Compound; Case; Theory; Remark; Result
thermal ALD of Ru on Ru(0001) from RuOF4, then SiH(CH3)3; doses: 10 Pa for 2 s then 100 Pa for 10 s, with 5 s purges; a mean-field microkinetic model on rev-vdW-DF2 (worse than guessing on published processes); "this model missed its lab check; some by-products' volatility is assumed; by-products leave only because the model's crowding weakens their binding; self-limited growth, with solid SiO2 favoured"; net Ru growth per cycle (400 °C) 9.6 atoms/nm²
thermal ALD of RuSi on Ru/Si-terminated CsCl-type RuSi(110) from Ru(C6H6)(chd), then SiCl4, then H2; doses: 10 Pa for 2 s then 100 Pa for 10 s then 100 Pa for 10 s, with 5 s purges, chd: 1,3-cyclohexadiene; a mean-field microkinetic model on RPBE//rev-vdW-DF2 (worse than guessing on published processes); "this model missed its lab check; growth from the precursor alone may be false; the model has no sink for the precursor's carbon, so any that stays limits growth; some by-products' volatility is assumed; no growth of RuSi; that may be false, as this functional puts deposition too far uphill"; "net Ru growth per cycle (100 °C) 0.00 atoms/nm²; net Si growth per cycle (100 °C) 0.00 atoms/nm²; net Ru growth per cycle (200 °C) 0.00 atoms/nm²; net Si growth per cycle (200 °C) 0.00 atoms/nm²; net Ru growth per cycle (300 °C) 0.00 atoms/nm²; net Si growth per cycle (300 °C) 0.00 atoms/nm²"